DFT results

Compound  System  Functional  Remark  Bader effective charge of the Y being attacked [e]  net atomic charge of the leaving O from Bader analysis [e]
a-Y₂O₃  reaction Y-O + HBr → Y-Br + H-O of one molecule with one Y-O bond, d(Y–O) = 2.2 Å, chosen as typical, attacked YO_6 site, leaving O coordinated by 4 Y (104°, 106°, 134° to the bond), clean host, no molecule yet  r²SCAN+rVV10  a learned potential made the glass  2.21  -1.44